Q: What does PBEsol at r²SCAN's lattice give for the vacancy–N complex (V(Se)–N(Se)) in cubic ZnSe (charge +1, Cs symmetry) (remark: the structure may be metastable in r2SCAN)?
A: The mean N–Zn distance over 4 neighbors of the defect N atom in a 64-site cell with one k-point is 1.956 Å.